{"compound": "La2Cu4AsP3", "space_group": "Amm2, No. 38", "method": "PBEsol", "formation energy [eV/atom]": -0.77}
{"compound": "Sc3Au3Zn2Sn", "space_group": "Amm2, No. 38", "method": "vdW-DF3-opt2", "remark": "doubtful: it includes the strain energy of another functional's geometry", "formation energy [eV/atom]": -0.70}
{"compound": "HfSnS2Te2", "space_group": "P2/m, No. 10", "system": "nanosheet, 1 ML", "method": "PET-OMat-S (machine-learned potential)", "remark": "doubtful: it includes the strain energy of another functional's geometry", "formation energy [eV/atom]": -0.63}
{"compound": "CoTi2Si2", "space_group": "P4/mbm", "method": "PBEsol", "formation energy [eV/atom]": -0.83}
{"compound": "CsGaP", "space_group": "Immm, No. 71", "method": "HSE06", "remark": "doubtful: it includes the strain energy of another functional's geometry", "formation energy [eV/atom]": -0.41}
{"compound": "NiNb2S4TeSe", "space_group": "P-1, No. 2", "method": "r2SCAN+D3(BJ)", "formation energy [eV/atom]": -0.90}
{"compound": "CdSnO3", "space_group": "Pnma", "method": "MACE-MPA-0+D3(BJ) (machine-learned potential)", "formation energy [eV/atom]": -1.66}
{"compound": "Ba2SrZr2PbO9", "space_group": "P-3m1, No. 164", "method": "MACE-MPA-0 (machine-learned potential)", "formation energy [eV/atom]": -2.85}
{"compound": "Mg5VRh6", "space_group": "Cmmm, No. 65", "method": "PBEsol", "formation energy [eV/atom]": -0.46}
{"compound": "ordered Hf0.5Ti0.5S2", "space_group": "Imma, No. 74", "method": "PBEsol", "formation energy [eV/atom]": -1.46}
{"compound": "Hf2TaSi2", "space_group": "P4/mbm, No. 127", "method": "PET-OMat-S (machine-learned potential)", "formation energy [eV/atom]": -0.80}
{"compound": "Cr12FeRu2", "space_group": "I4/m, No. 87", "method": "PET-OMat-S (machine-learned potential)", "formation energy [eV/atom]": 0.07}
{"compound": "hexagonal Na3P", "space_group": "P63/mmc", "method": "LDA", "formation energy [eV/atom]": -0.38, "lab value": "formation enthalpy -32 kcal/mol (Na3As type)"}
{"compound": "BeMgGe2N4", "space_group": "Ama2, No. 40", "method": "SevenNet-0 (machine-learned potential)", "formation energy [eV/atom]": -0.54}
{"compound": "SnSbTe3", "space_group": "P21/m", "system": "sheet, 1 layer", "method": "rVV10", "formation energy [eV/atom]": -0.06}
{"compound": "Y2GeO5", "space_group": "C2/c", "method": "HSE06", "remark": "doubtful: it includes the strain energy of another functional's geometry", "formation energy [eV/atom]": -3.12}